Calculated properties

Formula  Symmetry  Theory  Calculated band gap [eV]
MgNi2RhC  P4/mmm  r²SCAN  0.00
NaAuSe2  P21/c  r²SCAN  1.13